Calculated properties

Crystal & Symmetry & Method & Remark & E$_{mix}$ (ref. HgSnAs$_2$ and ZnSnAs$_2$, both I-42d) [meV per atom] \\
\hline
ordered Zn$_{0.5}$Hg$_{0.5}$SnAs$_2$ & I-4, no. 82 & PBEsol+SOC & doubtful: it includes the strain energy of another functional's geometry & 4.212 \\